Computed values

With r2SCAN, we obtain for Li2(OH)At (#62) an abs(C_Q) for O of 7.77 MHz, a highest-frequency O NQR line of 2.33 MHz, a principal component of the electric field gradient at the hydrogen site of 4.26 ×10²¹ V/m², a H quadrupolar asymmetry parameter η_Q of 0.00, an abs(C_Q) for H of 0.295 MHz and a highest-frequency H NQR line of 0.221 MHz.
With r2SCAN+rVV10, we obtain for TmOI (#129) an abs(C_Q) for I of 85.6 MHz and a highest-frequency I NQR line of 25.7 MHz.